Compound & Symmetry & Case & Theory & Remark & Result & experiment \\
\hline
NaBiTi2O6 (BNT) & #99 & under 8 GPa pressure & optB88-vdW & - & hole mass (harmonic mean over directions) 1.521 m_e & - \\
Ga3AlP4 & #156 & - & PBEsol+D3 & - & hole mass (harmonic mean over directions) 0.285 m_e & - \\
Sc3InGa2N6 & #5 & - & LDA & - & hole mass (harmonic mean over directions) 0.501 m_e & - \\
MgNi2O3 & #164 & - & PBE+U & - & hole mass (harmonic mean over directions) 1.156 m_e; largest spin moment on one atom 1.766 μB & - \\
BiSb3Te6 & - & 2D form, biaxial strain ε∥ = +3% & GLLB-SC & - & hole mass (harmonic mean over directions) 0.599 m_e & - \\
Al2GaP2As & P3m1 & -1.5% biaxial strain in the (10-10) plane & LDA & - & hole mass (harmonic mean over directions) 0.203 m_e & - \\
Sn7ZnO8 & #8 & uniaxial [100] strain of +1% & rev-vdW-DF2 & - & hole mass (harmonic mean over directions) 2.382 m_e; energy relative to the unstrained cell 0.030 meV/atom; uniaxial stress, positive in tension 0.179 GPa & - \\
Hf3ZrO8 & #115 & - & TPSS & doubtful & hole mass (harmonic mean over directions) 1.237 m_e & - \\
MgHgS2 & #160 & - & revPBE+D3(BJ) & - & hole mass (harmonic mean over directions) 0.336 m_e & - \\
Mo2S3Te & - & 2D form, biaxial strain ε∥ = +1.5% & PBEsol & - & hole mass (harmonic mean over directions) 4.994 m_e; energy relative to the unstrained cell 5.768 meV/atom; mean in-plane stress, positive in tension 2.178 N/m & - \\
4H-carborundum & #186 & - & PBE & - & hole mass (harmonic mean over directions) 0.612 m_e & hole mass 1 m_e (4H, 300 K) \\
BiSH & #129 & - & LDA (VWN) & - & hole mass (harmonic mean over directions) 0.474 m_e & - \\
LaYAl2O6 & #121 & (100) biaxial strain, ε = +2% & r2SCAN+D3(BJ) & - & hole mass (harmonic mean over directions) 0.997 m_e; energy relative to the unstrained cell 11.56 meV/atom; mean in-plane stress, positive in tension 8.589 GPa & - \\
SiGe & #156 & - & GFN1-xTB (tight binding) & - & hole mass (harmonic mean over directions) 0.150 m_e & - \\
Ca3ZnO4 & #166 & - & r2SCAN & - & hole mass (harmonic mean over directions) 0.960 m_e; energy relative to the Imm2 structure -95.30 meV/atom & - \\
HfSnO4 & #88 & - & MS2 & doubtful & hole mass (harmonic mean over directions) 2.000 m_e & - \\
BaSrTi2O6 (BST 50/50) & #225 & under 20 GPa pressure & r2SCAN & doubtful & hole mass (harmonic mean over directions) 1.106 m_e & - \\
BN & P-6m2 & +3% biaxial strain in the (0001) plane & LDA & doubtful & hole mass (harmonic mean over directions) 0.938 m_e & - \\
α-selenium(I) bromide & - & (010) biaxial strain, ε∥ = +1.6%, ε⊥ = 0 & rev-vdW-DF2 & - & hole mass (harmonic mean over directions) 1.673 m_e; energy relative to the unstrained cell 1.224 meV/atom; mean in-plane stress, positive in tension 0.573 GPa & - \\
wurtzite-derived zinc silicon nitride & - & uniaxial [100] strain of +1% & r2SCAN & - & hole mass (harmonic mean over directions) 1.152 m_e; energy relative to the unstrained cell 1.043 meV/atom; uniaxial stress, positive in tension 3.252 GPa & - \\
Sn3GeO8 & #12 & (001) biaxial strain, ε = +1.5% & PBEsol & - & hole mass (harmonic mean over directions) 1.531 m_e; energy relative to the unstrained cell 4.100 meV/atom; mean in-plane stress, positive in tension 4.016 GPa & - \\
Mo4SSe7 & Cm & +2.4% biaxial strain in the (100) plane & PBE+D3(BJ) & - & hole mass (harmonic mean over directions) 0.763 m_e; energy relative to the unstrained cell 14.70 meV/atom; mean in-plane stress, positive in tension 5.007 GPa & - \\
Cd2Zn6S6TeSe & #6 & (100) biaxial strain, ε = +3% & PBE & - & hole mass (harmonic mean over directions) 0.324 m_e & - \\
SnGeS2Se2 & #6 & - & r2SCAN+D3(BJ) & doubtful & hole mass (harmonic mean over directions) 0.588 m_e & - \\
CdZnS2 & #156 & uniaxial [11-20] strain of +1% & PBE & - & hole mass (harmonic mean over directions) 0.393 m_e; energy relative to the unstrained cell 0.331 meV/atom; uniaxial stress, positive in tension 0.605 GPa & - \\
TiSi3O8 & C2/m & - & PBE & - & hole mass (harmonic mean over directions) 1.520 m_e & - \\
TaSbO5 & #6 & - & PBE & doubtful & hole mass (harmonic mean over directions) 2.543 m_e & - \\
Cd2ZnS3 & I-4m2 & +2% uniaxial strain along [100] & r2SCAN & - & hole mass (harmonic mean over directions) 0.392 m_e; energy relative to the unstrained cell 1.649 meV/atom; uniaxial stress, positive in tension 1.174 GPa & - \\
BiSb5Se3Te6 & - & sheet, +1.5% uniaxial strain along a shortest lattice vector, other dimensions held & revPBE+D3(BJ) & - & hole mass (harmonic mean over directions) 0.414 m_e & - \\
SnGeSSe & #26 & (001) biaxial strain, ε = +2% & optB88-vdW & - & hole mass (harmonic mean over directions) 0.463 m_e; energy relative to the unstrained cell 4.441 meV/atom; mean in-plane stress, positive in tension 1.282 GPa & - \\
InSi2TaO8 & I-4m2 & - & PBEsol & - & hole mass (harmonic mean over directions) 2.485 m_e & - \\
AlB5N6 & P-62m & -4.5% uniaxial strain along [1-100] & PBE+D3 & - & hole mass (harmonic mean over directions) 1.196 m_e & - \\